Calculated properties

When BiF₃ (space group Pnma) (ε_biax = -4.5% in the (001) plane) is calculated with DFT-PBE (remark: doubtful), the average electron effective mass is 1.10 m_e.
We ran DFT-r2SCAN on GaAlAsP (space group Cm) (remark: doubtful) and found that its average electron effective mass is 0.37 m_e.